First-principles data

| Formula | Symmetry | Functional | ΔE$_{mix}$ vs. Fm$\bar{3}$m Ti$_{2}$MoNi and Fm$\bar{3}$m Ti$_{2}$MoRh [meV per atom] |
|---|---|---|---|
| Ti$_{4}$Mo$_{2}$NiRh | P4/mmm | PET-OMat-S (machine-learned potential) | 3.572 |